According to r2SCAN+SOC, a Mo_Nb center (site 1 of 5) in Nb-V-Pt compound Nb14VPt (P4/mmm) (1 in 28) has a density of states within about 0.4 eV of the Fermi energy of 1.032 states/eV per atom.
At the DFT-r2SCAN level, SrPd4Si (Pmma) shows a density of states within about 0.4 eV of the Fermi energy of 0.323 states/eV per atom.
According to DFT-PBEsol, a neutral Ba vacancy in Ba2SrReO6 (R-3) (30-atom cell) has a density of states within about 0.4 eV of the Fermi energy of 0.325 states/eV per atom, a total spin moment m_s of the cell of 0.000 μB and a largest atomic spin magnetic moment of 0.000 μB.
At the r2SCAN+D3(BJ) level, a V_Ca^{0} center (12-fold site) in calcium gold zinc antimonide (Ca3Au2Zn2Sb4) (P-3m1) (44-atom cell) shows a density of states within about 0.4 eV of the Fermi energy of 0.146 states/eV per atom.
At the r2SCAN+SOC level, a Pd_Ru center (site 1 of 2) in Hf-Ru compound Hf5Ru3 (P4/mmm) (1 in 12) shows a density of states within about 0.4 eV of the Fermi energy of 0.676 states/eV per atom.
At the DFT-r2SCAN level, a substitutional vanadium atom (12-fold site) in A15 tungsten (1 in 32) shows a density of states within about 0.4 eV of the Fermi energy of 0.381 states/eV per atom.
At the MS1 level, Sr3Pt4Ga7 (P-1) shows a density of states within about 0.4 eV of the Fermi energy of 0.417 states/eV per atom.
According to DFT-r2SCAN, a Pd_Ni center in Co-Ni-Zn compound CoNiZn2 (Fm-3m) (1 in 8) has a density of states within about 0.4 eV of the Fermi energy of 0.663 states/eV per atom.